First-principles data

a-InGaZnO₄ functionalized with OH at 6.9 groups/nm², Cl atom (bonded to Si; one of 2 alike) of intact adsorbed Si2Cl6, adsorbate coverage of 0.86 per nm² | PBEsol ΔSCF on r2SCAN+rVV10 geometries (remark: its lab check passed, but had no case like this; one small patch, and a learned potential made the glass; the surface is metastable, as it has a lower form; at best metastable, as a reacted form is lower; a bond of the surface opens) | Cl 2p3/2 core-level binding energy (CLBE, from the surface's pre-adsorption vacuum level, aligned to one measured peak): 204.41 eV
diamond-cubic germanium, As_Ge-P_Ge associate, global-minimum configuration found for each charge state | HSE06 | hydrostatic strain-induced shift in formation energy for charge state q = 0 at ΔV/V = -1.5%: 0 meV | hydrostatic strain-induced shift in formation energy for charge state q = 0 at ΔV/V = +1.5%: -4 meV | change in defect formation energy at -2% biaxial strain in the (001) plane, most favorable orientation, charge state 0: -22 meV | change in defect formation energy at +2% biaxial strain in the (001) plane, most favorable orientation, charge state 0: -27 meV | change in defect formation energy at -1% strain under uniaxial stress along [110] for charge state 0, most favorable orientation: -36 meV | change in defect formation energy at +1% strain under uniaxial stress along [110] for charge state 0, most favorable orientation: -38 meV
CH₃NHC on the Si-terminated (111) surface of CoSi₂ | rev-vdW-DF2 (remark: this method missed its lab check) | E_f [CH₄(g)/NH₃(g)/H₂(g) reference]: 2.29 eV
thermal ALD of NiAl on Al/Ni-terminated NiAl(110) from Ni(EtCp)2, then Al(N(CH3)2)3, then H2, doses: 10 Pa for 2 s then 100 Pa for 10 s then 100 Pa for 10 s, with 5 s purges | a mean-field microkinetic model on RPBE//rev-vdW-DF2 (worse than guessing on published processes) (remark: this model missed its lab check; growth from the precursor alone may be false; the model has no sink for the precursor's carbon, so any that stays limits growth; no growth of NiAl; that may be false, as this functional puts deposition too far uphill) | net Al GPC at 100 °C: 0.00 atoms/nm² | net Ni GPC at 100 °C: 0.00 atoms/nm² | net Al GPC at 200 °C: 0.00 atoms/nm² | net Ni GPC at 200 °C: 0.00 atoms/nm² | net Al GPC at 400 °C: 0.00 atoms/nm² | net Ni GPC at 400 °C: 0.00 atoms/nm²
Ru(0001)-(2×2) with 0.25 ML of O in hcp sites, surface Ru atom (bonded to H, O and 9 Ru; 1.1 Å below the adsorbate-free surface's top heavy atom; one of 2 alike) beside reacted SiH2Cl2 (split into ClHSi (on O and Ru), H (on Ru) and Cl (on Ru)), adsorbate coverage of 0.99 per nm² | RPBE ΔSCF on r2SCAN+rVV10 geometries (remark: its lab check passed, but had no case like this; other products may be lower) | BE(Ru 3d5/2) relative to the Fermi edge with single-line experimental calibration: 280.00 eV | Ru 3d5/2 chemical shift referenced to the substrate's own Ru 3d5/2 line: 0.01 eV
the reaction MoBr* + H* → Mo* + HBr* on Si-terminated Mo5Si3(110) | RPBE//rev-vdW-DF2 (remark: the saddle is mainly another motion than the bond's breaking; the top lies below the separated reactants or products) | activation barrier from reactants adsorbed at infinite separation: 2.20 eV
rhodium (Fm-3m, no. 225), Os solute substituting for Rh at the 60° dislocation with Burgers vector 1/2⟨110⟩, slip vector 1/2⟨110⟩ on (111), line sense along ⟨110⟩, one defect per 8.0 Å of dislocation length | PBEsol | Os nearest-neighbour distance in bulk: 2.65 Å | q_Löwdin(Os), bulk: 0.26 e
molybdenum (Im-3m, no. 229), isolated [110] nanowire with a diameter of 1.27 nm, made, 36 atoms in one repeat length | PBEsol + non-self-consistent spin-orbit coupling on rescaled r2SCAN geometries | Fermi-level DOS per atom: 0.998 states/(eV atom)
gas-phase dissociative ionization e⁻ + GaMe2(StBu) → GaMe(StBu)⁺ + CH3 + 2 e⁻ | r2SCAN-D4//ωB97X-D3(BJ) (remark: not checked against measurements) | thermodynamic threshold (T = 0 K): 9.01 eV
reaction cyclo[C(CHCH)CCCHCH]* → cyclo[C(CH)CCCHCH]* + CH* on Si-terminated NiSi2(111) | RPBE//rev-vdW-DF2 (remark: the surface itself rearranges) | reaction barrier measured from the adsorbed reactant: 2.05 eV
gaseous AlMe2(hfac), name: (hexafluoroacetylacetonato)dimethylaluminium | PBE0-D3(BJ)//ωB97X-D3(BJ) (remark: not checked against measurements) | vertical ionization energy: 9.22 eV | adiabatic IE: 8.64 eV | EA (vertical): 1.79 eV | adiabatic electron affinity (EA_a): 2.35 eV | first VDE of the corresponding monoanion: 2.83 eV
gas-phase reaction Zr(tBu)(OMe)3 → Zr(OMe)3 + tBu | PBE0-D3(BJ) (remark: not checked against measurements) | bond dissociation enthalpy, ΔH_298: 236.2 kJ mol⁻¹ | entropy of reaction at 298 K and 1 bar: 203 J/(mol K)